Computed values

[r2SCAN+rVV10 with HSE06 band edges] zinc telluride (ZnTe) (F-43m, no. 216), tantalum substituting for zinc, growth conditions giving the lowest defect formation energy: defect formation enthalpy with the Fermi energy at midgap = 2.65 eV
[r2SCAN+rVV10 with HSE06 band edges] BaAgScSe3 (barium silver scandium selenide) (P21/m, no. 11), selenium vacancy, atomic position 2e: 0.73, 0.25, 0.95 (remark: further charges may be stable): trap level E_t − E_v (+2/0) = 0.26 eV, trap depth E_c − E_t (+2/0) = 1.15 eV
[r2SCAN] K2In2B2P4O18H2 (011) (P-1, no. 2), O termination above K: offset of occupied surface levels above the VB edge = 1.23 eV, mean tensile surface stress (τ_11 + τ_22)/2 = -0.2 N/m
[HSE06] cesium dinitramide (CsN3O4) (Pca21, no. 29), (010) surface plane, Cs termination above O, O and N, from the bulk band edges: ionization energy = 6.9 eV
[r2SCAN] Ag2Mn3V3O12 (silver manganese vanadium oxide) (C2/c, no. 15), (110) surface plane, half a plane of Ag termination above 2 O: WF = 5.3 eV
[r2SCAN] MgZnSi2P4 (I-4), (110) surface, ending in P over MgSi, from the bulk band edges: electron affinity = 3.8 eV
[r2SCAN+rVV10] ordered SrTe0.75S0.25 (010) (P2/c, no. 13), Sr2TeS termination above 2 Sr: surface relaxation Δz of the outer Te atoms (relative to the slab center, outward positive) = 0.27 Å, surface relaxation Δz of the outer S atoms (relative to the slab center, outward positive) = -0.31 Å, surface relaxation Δz of the outer Sr atoms (relative to the slab center, outward positive) = -0.20 Å
[r2SCAN] bismuth ruthenate (Bi2Ru2O7) (Fd-3m, no. 227), (100) surface plane, half a plane of Bi2Ru2 termination above O: local moment on the ruthenium atoms nearest the surface = 0.85 μ_B